Q: What does rev-vdW-DF2//r²SCAN+rVV10 give for the etch step *HfF2 + HF(g) → *HfF2-F + H (on 1 O) (HF splitting its H-F bond; once the site has reacted with 2 HF) on uncovered monoclinic HfO2 (001) (1.06 nm² supercell) (remark: not checked against measurements; the product is barely a minimum; the surface is metastable, as it has a lower form)?
A: The E(product) − E(separated reactants) is -0.20 eV.

Q: What does rev-vdW-DF2 give for CH3CH_ads → CH3C_ads + H_ads on silicon-terminated tetragonal WSi2(112) (remark: not checked against measurements; the surface itself rearranges)?
A: The surface reaction energy ΔE, each adsorbate in its own cell is -0.35 eV.

Q: What does r²SCAN+rVV10//rev-vdW-DF2 give for the decomposition of chemisorbed or physisorbed CH3CH(CH2)CH3 to surface-bound CH3C(CH2)CH3 and H on Al/Rh-terminated RhAl(110) (remark: not checked against measurements)?
A: The surface reaction energy ΔE, each adsorbate in its own cell is -0.52 eV.

Task: estimate the rev-vdW-DF2 result for the reaction cyclo[CH2CH2CH2CH2CH2CH]* → cyclo[CH2CH2CH2CH2CHCH]* + H* on Si-terminated C54-TiSi2(111) (remark: not checked against measurements).
Answer: surface reaction energy ΔE, each adsorbate in its own cell 0.40 eV

Q: What does r²SCAN+rVV10//rev-vdW-DF2 give for the dissociation of adsorbed AlCl2 into adsorbed AlCl and Cl on W(110) (remark: this method puts whole depositions too far uphill; a pose with a barely broken bond is lower)?
A: The surface reaction energy ΔE, each adsorbate in its own cell is -0.74 eV.

Task: estimate the rev-vdW-DF2 result for B–N bond cleavage in adsorbed BN on Ru(0001), leaving B* and N* (remark: not checked against measurements).
Answer: surface reaction energy ΔE, each adsorbate in its own cell -0.36 eV

Task: estimate the RPBE//rev-vdW-DF2 result for the reaction Nb(CH3)3Cl2* → Nb(CH2)(CH3)2Cl2* + H* on Si-terminated NbSi2(10-12) (remark: this method puts whole depositions too far uphill; a bond is so stretched that an adsorbate may be little more than its pieces).
Answer: surface reaction energy ΔE, each adsorbate in its own cell -1.09 eV

Task: estimate the rev-vdW-DF2 result for the reaction Ru(Me-amd)* → Ru* + Me-amd* on Al-terminated RuAl(100) (Me-amd: N,N'-dimethylacetamidinate) (remark: this method puts whole depositions too far uphill).
Answer: surface reaction energy ΔE, each adsorbate in its own cell -0.82 eV

Task: estimate the rev-vdW-DF2//r²SCAN+rVV10 result for the reaction Hf(OtBu)4 → Hf(OtBu)3* + OtBu* (Hf(OtBu)4 = tetrakis(tert-butoxo)hafnium) at a full inhibitor layer of ethanol (bound by EtOH → C2H5O* + ½ H2; 4.7 per nm²), less one molecule per cell, on bare (111) face of copper (surface cell area 1.48 nm²) (remark: not checked against measurements; a product has no bond to the surface, and might desorb; includes a rearrangement of the surface; the inhibitors move aside, over an unknown barrier).
Answer: ΔEr for forming the adsorbed products from the non-interacting reactants -0.81 eV

Task: estimate the optB88-vdW//r²SCAN+rVV10 result for the reaction PhSH → SH* + C6H5* (PhSH = benzenethiol) on clean TiN(100) surface (surface cell area 1.16 nm²) (remark: not checked against measurements).
Answer: ΔEr for forming the adsorbed products from the non-interacting reactants -1.45 eV

Task: estimate the r²SCAN+rVV10//rev-vdW-DF2 result for the elementary step cyclo[CH2CH2CH2CHCHCH]* → 1,3-CHD* + H* over Mo(321) (chd: 1,3-cyclohexadiene) (remark: not checked against measurements).
Answer: surface reaction energy ΔE, each adsorbate in its own cell -0.61 eV

Task: estimate the optB88-vdW//rev-vdW-DF2 result for the dissociation of adsorbed cyclo[CH(SiH)CHCHCHCH] into adsorbed Cp and SiH on the Ni-terminated (100) surface of δ-Ni2Si (lattice parameters b < a < c) (remark: not checked against measurements).
Answer: surface reaction energy ΔE, each adsorbate in its own cell 0.10 eV

Task: estimate the rev-vdW-DF2//r²SCAN+rVV10 result for the reaction O-H* + MoOCl4 → O-MoOCl3* + HCl at a full inhibitor layer of ethanol (bound by EtOH + OH* → C2H5O* + H2O; 3.4 per nm²), less one molecule per cell, on amorphous SiO2 with 4.1 OH per 100 Å² of surface (surface cell area 1.45 nm²) (remark: not checked against measurements; one patch of a glass that a learned potential made; the slab has a lower form).
Answer: ΔEr for forming the adsorbed products from the non-interacting reactants -0.25 eV

Q: What does RPBE//r²SCAN+rVV10 give for the etch step (*Si)2(*SiH)SiF + F2(g) → (*Si)2SiF2 + *SiHF (F2 breaking the Si-Si dimer bond) on Si(100) 2×1 with both atoms of every dimer bearing one H (1.18 nm² supercell) (remark: not checked against measurements)?
A: The E(product) − E(separated reactants) is -7.16 eV and the reaction energy relative to the separated reactants, at the most favorable site found is -7.16 eV.

Task: estimate the r²SCAN+rVV10 result for the reaction Al-O + H2O → Al-OH + H-O of one molecule with one Al-O bond in Zr2Al2O7 (amorphous) (single typical site, bond length 1.81 Å, target Al coordination: 5 O, leaving O coordination: 1 Al and 2 Zr, angles to the bond at O: 112°, 133°) (remark: this method missed its lab check on reaction energies; a learned potential made the glass; other bonds change too; the search is unsure in glasses with a metal; the attacked bond doesn't fully break).
Answer: overall reaction energy from the free gas molecule and guest-free glass to the product (negative if downhill) 0.64 eV

Task: estimate the r²SCAN+rVV10//rev-vdW-DF2 result for CHCCHCHC(ads) → CCHCHC(ads) + CH(ads) on Rh(111) (remark: not checked against measurements; the slab's lower magnetic state isn't used).
Answer: surface reaction energy ΔE, each adsorbate in its own cell -0.61 eV

Task: estimate the RPBE//rev-vdW-DF2 result for the decomposition of chemisorbed or physisorbed SiH2Cl2 to surface-bound SiH2Cl and Cl on Co/Si-terminated CoSi(100) (remark: not checked against measurements).
Answer: surface reaction energy ΔE, each adsorbate in its own cell -0.05 eV

Task: estimate the HSE06-D3(BJ)//r²SCAN+rVV10 with a CCSD(T) cluster correction result for the reaction H* + H* → H2(g) (recombinative desorption) at the two atoms of the upper terrace's last dimer (Ge-H and Ge-H) on H-covered Si(001)-2×1 with rebonded SB steps (4.73 nm² supercell) (remark: not checked against measurements).
Answer: reaction energy to the separated products 1.46 eV, ΔE(ads. products), pre-desorption reaction energy 1.42 eV and product desorption energy 0.04 eV

Q: What does r²SCAN+rVV10//rev-vdW-DF2 give for cleavage of SiHCH2CHCH2* into CH2CHCH2* and SiH* on IrSi(011) terminated by Si (axis convention b < a < c) (remark: not checked against measurements)?
A: The surface reaction energy ΔE, each adsorbate in its own cell is 0.19 eV.

Task: estimate the r²SCAN+rVV10//rev-vdW-DF2 result for the formation of Mo(NH)* and HF* from Mo(HF)(NH)* on the Mo/N-terminated (001) facet of β-phase Mo2N (remark: this method puts whole depositions too far uphill; the program warned about an electronic state).
Answer: surface reaction energy ΔE, each adsorbate in its own cell 0.28 eV

Task: estimate the r²SCAN+rVV10 result for the reaction [C6H5S]* + MoO2Cl2 → Cl* + [C6H5S]MoO2Cl at a full inhibitor layer of benzenethiol (bound by PhSH + OH* → C6H5S* + H2O; 2.7 per nm²), less one molecule per cell, on amorphous Al2O3 with 7.2 OH per 100 Å² of surface (surface cell area 1.11 nm²) (remark: not checked against measurements; one patch of a glass that a learned potential made; the slab has a lower form).
Answer: ΔEr for forming the adsorbed products from the non-interacting reactants -1.08 eV and net reaction energy with reactants and products at infinite separation -0.24 eV

Q: What does PBE0-D3(BJ) on r²SCAN+rVV10 geometries give for the reaction C=C + H2O → C(OH)-CH of one molecule with one C=C bond in amorphous carbon hydrogenated to 36 at.% H (model composition C96H54) (arithmetic mean across 3 typical bonds) (remark: the same calculation in r2SCAN+rVV10 missed its lab check on reaction energies; the glass is a bond-switching model)?
A: The overall reaction energy from the free gas molecule and guest-free glass to the product (negative if downhill) is 0.56 eV.

Q: What does r²SCAN+rVV10 give for the reaction N-H* + Ru(PhEt)(Et-chd) → N-Ru(PhEt)(Et-chd·H)* (Ru(PhEt)(Et-chd) = (1-ethyl-1,4-cyclohexadiene)(ethylbenzene)ruthenium) on amorphous Si3N4 with 4.3 NH2 and 4.3 NH per nm² (1.16 nm² cell) (remark: not checked against measurements; its edge-sharing tetrahedra may be unusually reactive; one patch of a glass that a learned potential made; the path runs on past a lower product; the slab has a lower form)?
A: The ΔEr for forming the adsorbed products from the non-interacting reactants is 0.70 eV.

Task: estimate the r²SCAN+rVV10//rev-vdW-DF2 result for the elementary step Si(CH3)(CHCH2)* → SiCH3* + CH2CH* on θ-CuAl2(001) with Al termination (remark: not checked against measurements).
Answer: surface reaction energy ΔE, each adsorbate in its own cell -0.31 eV